- borophosphosilicate glass (Si₂₈B₆P₄O₇₅, B:P:Si = 3:2:14), reaction B-O + NH3 → B-NH2 + H-O of one molecule with one B-O bond, at one 1.37 Å bond picked for a low transition state, with the attacked B bonded to 3 O, and the leaving O to 1 B and 1 Si at an angle of 144° to the bond: PBE0-D3(BJ) on r2SCAN+rVV10 geometries (remark: the glass is a bond-switching model) calculated HOMO–LUMO gap at Γ of the initial molecule-free cell 7.73 eV, calculated Γ-point electronic gap of the cell in the initial state (molecule in place, not yet reacted) 7.68 eV, calculated supercell band gap at Γ in the product state 7.63 eV
- amorphous MgSiO3, reaction Si-O + NH3 → Si-NH2 + H-O of one molecule with one Si-O bond, at one 1.62 Å bond picked as typical, with the attacked Si bonded to 4 O, and the leaving O to 1 Si and 3 Mg at angles of 80°, 128° and 139° to the bond: PBE0-D3(BJ) on r2SCAN+rVV10 geometries (remark: a learned potential made the glass) calculated HOMO–LUMO gap at Γ of the initial molecule-free cell 6.13 eV, calculated Γ-point electronic gap of the cell in the initial state (molecule in place, not yet reacted) 5.88 eV, calculated supercell band gap at Γ in the product state 6.14 eV
- amorphous-phase Al₂SiO₅, reaction Si-O + HF → Si-F + H-O of one molecule with one Si-O bond, at one 1.57 Å bond picked for a low transition state, with the attacked Si bonded to 4 O, and the leaving O to 1 Si and 1 Al at an angle of 121° to the bond: PBE0-D3(BJ) on r2SCAN+rVV10 geometries (remark: a learned potential made the glass; the attacked bond doesn't fully break) calculated E_g (Γ point, TS) 6.62 eV, calculated supercell band gap at Γ in the product state 6.61 eV
- hydrogenated amorphous silicon carbon nitride (SiCN:H) with 39 at.% H (model composition Si₃₆N₂₂C₂₈H₅₄), reaction Si-N + HF → Si-F + H-N of one molecule with one Si-N bond, at one 1.79 Å bond picked for a low product, with the attacked Si bonded to 4 N, and the leaving N to 3 Si at angles of 112° and 127° to the bond: PBE0-D3(BJ) on r2SCAN+rVV10 geometries (remark: the glass is a bond-switching model) calculated HOMO–LUMO gap at Γ of the initial molecule-free cell 5.46 eV
- non-crystalline silicon oxycarbide containing 9 atom % C but no H (simulation cell Si₄₂C₁₀O₆₄), reaction Si-O + HF → Si-F + H-O of one molecule with one Si-O bond, at one 1.63 Å bond picked as typical, with the attacked Si bonded to 4 O, and the leaving O to 2 Si at an angle of 134° to the bond: PBE0-D3(BJ) on r2SCAN+rVV10 geometries (remark: the glass is a bond-switching model; the attacked bond doesn't fully break) calculated E_g (Γ point, TS) 7.20 eV, calculated supercell band gap at Γ in the product state 7.22 eV
- hydrogenated amorphous silicon nitride (SiN:H) with 20% H (modelled as Si44N62H26), reaction Si-H + H2O → Si-OH + H2 of one molecule with one Si-H bond, at one 1.48 Å bond picked for a low transition state, with the attacked Si bonded to 1 H and 3 N, and the leaving H to 1 Si: PBE0-D3(BJ) on r2SCAN+rVV10 geometries (remark: the glass is a bond-switching model) calculated HOMO–LUMO gap at Γ of the initial molecule-free cell 5.73 eV, calculated Γ-point electronic gap of the cell in the initial state (molecule in place, not yet reacted) 5.81 eV, calculated E_g (Γ point, TS) 5.93 eV, calculated supercell band gap at Γ in the product state 5.76 eV
- Si₂₂C₂₂O₃₃H₆₆ supercell representing low-k OSG (SiCOH) with one terminal methyl per Si, reaction Si-O + HBr → Si-Br + H-O of one molecule with one Si-O bond, at one 1.64 Å bond picked for a low transition state, with the attacked Si bonded to O at 1.62, O at 1.64, O at 1.65 and C at 1.84 Å, and the leaving O to 2 Si at an angle of 127° to the bond: PBE0-D3(BJ) on r2SCAN+rVV10 geometries (remark: the glass is a bond-switching model) calculated HOMO–LUMO gap at Γ of the initial molecule-free cell 7.60 eV, calculated Γ-point electronic gap of the cell in the initial state (molecule in place, not yet reacted) 7.72 eV, calculated E_g (Γ point, TS) 7.07 eV, calculated supercell band gap at Γ in the product state 7.58 eV
- phosphosilicate glass with one P to eight Si (modelled as Si32P4O74), reaction P-O + H2 → P-H + H-O of one molecule with one P-O bond, at one 1.57 Å bond picked as typical, with the attacked P bonded to 4 O, and the leaving O to 1 P and 1 Si at an angle of 153° to the bond: PBE0-D3(BJ) on r2SCAN+rVV10 geometries (remark: the glass is a bond-switching model; the highest of 2 saddles; the H passes by way of another atom; a higher saddle may lie on the way) calculated E_g (Γ point, TS) 6.74 eV
- fluorine-doped silicate glass (SiOF) with 7 at% F (Si₃₆F₈O₆₈ supercell), reaction Si-O + H2 → Si-H + H-O of one molecule with one Si-O bond, at one 1.63 Å bond picked for a low product, with the attacked Si bonded to 4 O, and the leaving O to 2 Si at an angle of 123° to the bond: PBE0-D3(BJ) on r2SCAN+rVV10 geometries (remark: the glass is a bond-switching model) calculated HOMO–LUMO gap at Γ of the initial molecule-free cell 8.41 eV, calculated Γ-point electronic gap of the cell in the initial state (molecule in place, not yet reacted) 8.46 eV, calculated E_g (Γ point, TS) 8.26 eV, calculated supercell band gap at Γ in the product state 8.25 eV
- CH₂-bridged OSG (SiCOH) with CH₂ at 25% of the bridging sites (modeled as Si₃₂C₁₆O₄₈H₃₂), reaction Si-O + HCl → Si-Cl + H-O of one molecule with one Si-O bond, at one 1.62 Å bond picked as typical, with the attacked Si bonded to 3 O and 1 C, and the leaving O to 2 Si at an angle of 142° to the bond: PBE0-D3(BJ) on r2SCAN+rVV10 geometries (remark: the glass is a bond-switching model; the attacked bond doesn't fully break) calculated supercell band gap at Γ in the product state 6.81 eV
- silicon-rich hydrogenated amorphous silicon nitride (SiN:H) with 13% H (modelled as Si52N56H16), reaction Si-N + HF → Si-F + H-N of one molecule with one Si-N bond, at one 1.78 Å bond picked for a low transition state, with the attacked Si bonded to 3 N and 1 Si, and the leaving N to 3 Si at angles of 103° and 113° to the bond: PBE0-D3(BJ) on r2SCAN+rVV10 geometries (remark: the glass is a bond-switching model; the attacked bond doesn't fully break) calculated E_g (Γ point, TS) 3.98 eV, calculated supercell band gap at Γ in the product state 3.97 eV
- amorphous-phase Nb₂O₅, reaction Nb-O + H2O → Nb-OH + H-O of one molecule with one Nb-O bond, at one 2.05 Å bond picked as typical, with the attacked Nb bonded to 7 O, and the leaving O to 2 Nb at an angle of 110° to the bond: PBE0-D3(BJ) on r2SCAN+rVV10 geometries (remark: a learned potential made the glass; the attacked bond doesn't fully break) calculated E_g (Γ point, TS) 4.91 eV, calculated supercell band gap at Γ in the product state 4.86 eV
- Si₄₀C₄₄H₆₀ model of a-SiC:H at 42 at% H, reaction Si-H + NH3 → Si-NH2 + H2 of one molecule with one Si-H bond, at one 1.48 Å bond picked as typical, with the attacked Si bonded to 1 H, 1 C and 2 Si, and the leaving H to 1 Si: PBE0-D3(BJ) on r2SCAN+rVV10 geometries (remark: the glass is a bond-switching model; a higher saddle may lie on the way) calculated E_g (Γ point, TS) 4.02 eV
- amorphous Si3N4, reaction Si-N + H2S → Si-SH + H-N of one molecule with one Si-N bond, at one 1.78 Å bond picked for a low transition state, with the attacked Si bonded to 4 N, and the leaving N to 3 Si at angles of 108° and 112° to the bond: PBE0-D3(BJ) on r2SCAN+rVV10 geometries (remark: a learned potential made the glass; the molecule splits at another bond first; the attacked bond doesn't fully break) calculated supercell band gap at Γ in the product state 4.82 eV
- SiOₓ (amorphous, x = 1.75, cell formula Si₄₀O₇₀), reaction Si-Si + HF → Si-F + H-Si of one molecule with one Si-Si bond, at one 2.37 Å bond picked for a low transition state, with the attacked Si bonded to 3 O and 1 Si, and the leaving Si to 3 O and 1 Si at angles of 107°, 110° and 112° to the bond: PBE0-D3(BJ) on r2SCAN+rVV10 geometries (remark: the glass is a bond-switching model; the highest of 2 saddles; a higher saddle may lie on the way) calculated E_g (Γ point, TS) 6.38 eV
- amorphous-phase SiO₂, reaction Si-O + H2 → Si-H + H-O of one molecule with one Si-O bond, at one 1.63 Å bond picked as typical, with the attacked Si bonded to 4 O, and the leaving O to 2 Si at an angle of 142° to the bond: PBE0-D3(BJ) on r2SCAN+rVV10 geometries (remark: a learned potential made the glass) calculated HOMO–LUMO gap at Γ of the initial molecule-free cell 8.30 eV, calculated Γ-point electronic gap of the cell in the initial state (molecule in place, not yet reacted) 8.36 eV, calculated E_g (Γ point, TS) 7.01 eV, calculated supercell band gap at Γ in the product state 7.97 eV
- amorphous-phase Ga₂O₃, reaction Ga-O + H2O → Ga-OH + H-O of one molecule with one Ga-O bond, at one 1.84 Å bond picked as typical, with the attacked Ga bonded to 5 O, and the leaving O to 3 Ga at angles of 99° and 129° to the bond: PBE0-D3(BJ) on r2SCAN+rVV10 geometries (remark: a learned potential made the glass) calculated HOMO–LUMO gap at Γ of the initial molecule-free cell 4.38 eV, calculated Γ-point electronic gap of the cell in the initial state (molecule in place, not yet reacted) 4.44 eV
- amorphous-phase Al₂O₃, reaction Al-O + HCl → Al-Cl + H-O of one molecule with one Al-O bond, at one 1.77 Å bond picked as typical, with the attacked Al bonded to 5 O, and the leaving O to 3 Al at angles of 130° and 134° to the bond: r2SCAN+rVV10 (remark: a learned potential made the glass) calculated HOMO–LUMO gap at Γ of the initial molecule-free cell 4.56 eV
- amorphous-phase Zn₂SiO₄, reaction Si-O + H2O → Si-OH + H-O of one molecule with one Si-O bond, at one 1.6 Å bond picked for a low transition state, with the attacked Si bonded to 4 O, and the leaving O to 1 Si and 1 Zn at an angle of 109° to the bond: PBE0-D3(BJ) on r2SCAN+rVV10 geometries (remark: a learned potential made the glass; the highest of 2 saddles) calculated E_g (Γ point, TS) 4.90 eV
- amorphous-phase HfAl₂O₅, reaction Al-O + HF → Al-F + H-O of one molecule with one Al-O bond, at one 1.74 Å bond picked as typical, with the attacked Al bonded to 4 O, and the leaving O to 3 Al at angles of 111° and 133° to the bond: PBE0-D3(BJ) on r2SCAN+rVV10 geometries (remark: a learned potential made the glass) calculated HOMO–LUMO gap at Γ of the initial molecule-free cell 6.43 eV
- amorphous-phase Si₂N₂O, reaction Si-O + HCl → Si-Cl + H-O of one molecule with one Si-O bond, at one 1.6 Å bond picked as typical, with the attacked Si bonded to 3 O and 1 N, and the leaving O to 2 Si at an angle of 145° to the bond: r2SCAN+rVV10 (remark: a learned potential made the glass; the attacked bond doesn't fully break) calculated E_g (Γ point, TS) 2.95 eV, calculated supercell band gap at Γ in the product state 3.32 eV
- methyl-terminated OSG (SiCOH) with Me/Si ≈ 0.33 (Si₃₀C₁₀O₅₅H₃₀ cell), reaction Si-O + HF → Si-F + H-O of one molecule with one Si-O bond, at one 1.6 Å bond picked as typical, with the attacked Si bonded to 4 O, and the leaving O to 2 Si at an angle of 164° to the bond: PBE0-D3(BJ) on r2SCAN+rVV10 geometries (remark: the glass is a bond-switching model; the highest of 2 saddles; a higher saddle may lie on the way) calculated E_g (Γ point, TS) 8.05 eV
- amorphous-phase Zr₂Al₂O₇, reaction Al-O + H2O → Al-OH + H-O of one molecule with one Al-O bond, at one 1.79 Å bond picked for a low product, with the attacked Al bonded to 4 O, and the leaving O to 2 Al and 1 Zr at angles of 112° and 135° to the bond: PBE0-D3(BJ) on r2SCAN+rVV10 geometries (remark: a learned potential made the glass) calculated HOMO–LUMO gap at Γ of the initial molecule-free cell 6.10 eV
- amorphous AlN, reaction Al-N + H2 → Al-H + H-N of one molecule with one Al-N bond, at one 2.04 Å bond picked for a low transition state, with the attacked Al bonded to 4 N, and the leaving N to 4 Al at angles of 87°, 114° and 116° to the bond: PBE0-D3(BJ) on r2SCAN+rVV10 geometries (remark: a learned potential made the glass) calculated HOMO–LUMO gap at Γ of the initial molecule-free cell 4.21 eV, calculated Γ-point electronic gap of the cell in the initial state (molecule in place, not yet reacted) 4.31 eV, calculated E_g (Γ point, TS) 4.35 eV, calculated supercell band gap at Γ in the product state 4.39 eV
- amorphous Si₃₆O₇₅H₆ cell representing SiO₂ with one OH per six silicon atoms, reaction Si-OH + H2O → Si-OH + H2O of one molecule with one Si-OH bond, at one 1.62 Å bond picked for a low product, with the attacked Si bonded to 4 O, and the leaving O to 1 H and 1 Si at an angle of 116° to the bond: PBE0-D3(BJ) on r2SCAN+rVV10 geometries (remark: the glass is a bond-switching model) calculated HOMO–LUMO gap at Γ of the initial molecule-free cell 8.18 eV, calculated Γ-point electronic gap of the cell in the initial state (molecule in place, not yet reacted) 7.92 eV, calculated supercell band gap at Γ in the product state 8.28 eV
- amorphous Sc2O3, reaction Sc-O + H2O → Sc-OH + H-O of one molecule with one Sc-O bond, at one 2.14 Å bond picked as typical, with the attacked Sc bonded to 6 O, and the leaving O to 4 Sc at angles of 97°, 98° and 118° to the bond: r2SCAN+rVV10 (remark: a learned potential made the glass; the attacked bond doesn't fully break) calculated E_g (Γ point, TS) 3.76 eV, calculated supercell band gap at Γ in the product state 3.66 eV
- amorphous-phase TiO₂, reaction Ti-O + H2 → Ti-H + H-O of one molecule with one Ti-O bond, at one 1.92 Å bond picked as typical, with the attacked Ti bonded to 6 O, and the leaving O to 3 Ti at angles of 97° and 155° to the bond: PBE0-D3(BJ) on r2SCAN+rVV10 geometries (remark: a learned potential made the glass; reducing the cations instead may be far more favourable; the attacked bond doesn't fully break) calculated E_g (Γ point, TS) 4.24 eV, calculated supercell band gap at Γ in the product state 3.77 eV
- amorphous InGaZnO4, reaction In-O + H2O → In-OH + H-O of one molecule with one In-O bond, at one 2.27 Å bond picked as typical, with the attacked In bonded to 6 O, and the leaving O to 2 Ga, 1 Zn and 1 In at angles of 95°, 96° and 96° to the bond: PBE0-D3(BJ) on r2SCAN+rVV10 geometries (remark: a learned potential made the glass; the attacked bond doesn't fully break; a higher saddle may lie on the way) calculated E_g (Γ point, TS) 3.30 eV
- SiBCN glass (H atomic fraction 8%, model stoichiometry Si₂₈B₂₄N₅₄C₈H₁₀), reaction Si-N + HF → Si-F + H-N of one molecule with one Si-N bond, at one 1.83 Å bond picked for a low product, with the attacked Si bonded to 3 N and 1 C, and the leaving N to 1 B and 2 Si at angles of 97° and 127° to the bond: PBE0-D3(BJ) on r2SCAN+rVV10 geometries (remark: the glass is a bond-switching model; this glass's gap and easiest reactions may be those of defects) calculated HOMO–LUMO gap at Γ of the initial molecule-free cell 4.09 eV, calculated Γ-point electronic gap of the cell in the initial state (molecule in place, not yet reacted) 4.10 eV, calculated E_g (Γ point, TS) 4.09 eV, calculated supercell band gap at Γ in the product state 4.01 eV
- amorphous SiOCN with 11% H (modelled as Si40O40N18C10H14), reaction Si-N + HCl → Si-Cl + H-N of one molecule with one Si-N bond, at one 1.69 Å bond picked for a low transition state, with the attacked Si bonded to 2 O and 2 N, and the leaving N to 1 H and 2 Si at angles of 117° and 135° to the bond: r2SCAN+rVV10 (remark: the glass is a bond-switching model; the highest of 2 saddles; the attacked bond doesn't fully break; a higher saddle may lie on the way) calculated E_g (Γ point, TS) 4.32 eV
- porous low-k organosilicate glass (SiCOH) with two methyl groups per three Si atoms (simulated as Si₂₇C₁₈O₄₅H₅₄), reaction Si-CH3 + HF → Si-F + CH4 of one molecule with one Si-CH3 bond, at one 1.84 Å bond picked as typical, with the attacked Si bonded to 3 O and 1 C, and the leaving C to 3 H and 1 Si at angles of 110°, 111° and 112° to the bond: PBE0-D3(BJ) on r2SCAN+rVV10 geometries (remark: the glass is a bond-switching model) calculated HOMO–LUMO gap at Γ of the initial molecule-free cell 7.77 eV, calculated Γ-point electronic gap of the cell in the initial state (molecule in place, not yet reacted) 7.70 eV, calculated E_g (Γ point, TS) 7.72 eV, calculated supercell band gap at Γ in the product state 7.83 eV
- amorphous La2O3, reaction La-O + HF → La-F + H-O of one molecule with one La-O bond, at one 2.39 Å bond picked for a low transition state and for a low product, with the attacked La bonded to 6 O, and the leaving O to 3 La at angles of 105° and 106° to the bond: PBE0-D3(BJ) on r2SCAN+rVV10 geometries (remark: a learned potential made the glass) calculated HOMO–LUMO gap at Γ of the initial molecule-free cell 5.65 eV